{"compound": "Sb2Se2Te", "system": "neutral tellurium antisite on the antimony site (next to 3 Se and 3 Te) in a sheet, 35-atom supercell, referenced to the pure elements", "method": "PET-OMAD-S (machine-learned potential)", "E_form [eV]": 0.83}
{"compound": "cubic perovskite rubidium cadmium fluoride", "system": "neutral vacancy on the cadmium sublattice, 40-atom supercell", "method": "DFT (PBEsol)", "highest spin moment of any atom [μ_B]": 0.000}
{"compound": "TaW2ReSe8", "space_group": "No. 25", "system": "chromium incorporated on the tungsten sublattice (site 1 of 2), 1 of 4 replaced", "method": "PBE+D3(BJ)", "electronic DOS in a window of about ±0.4 eV centered on the Fermi energy [states/eV per atom]": 0.362, "spin polarization around the Fermi energy [%]": -9.80, "M_tot per cell [μ_B]": 1.101, "highest spin moment of any atom [μ_B]": 1.011}
{"compound": "IrCo2", "space_group": "Immm", "system": "(100) surface, 6.4 Å film", "method": "revPBE", "remark": "doubtful: it includes the strain energy of another functional's geometry", "specific surface energy [J/m^2]": 2.63}
{"compound": "1T-hafnium disulfide", "space_group": "No. 164", "system": "2D sheet, 3-layer slab", "method": "optB88-vdW", "ionisation energy [eV]": 6.55}
{"compound": "α-cristobalite silica", "system": "neutral hydrogen at an interstitial site, 24-atom supercell", "method": "DFT (PBE)", "maximum host-atom displacement [Å]": 0.041}
{"compound": "GaAl4As4Sb", "space_group": "Cm", "system": "neutral As vacancy (site 4 of 4), 30-atom cell, from the pure elements", "method": "SevenNet-0 (machine-learned potential)", "E_form [eV]": 2.64}
{"compound": "CrMoO6", "space_group": "No. 6", "method": "PBE0", "theoretical energy band gap [eV]": 4.09}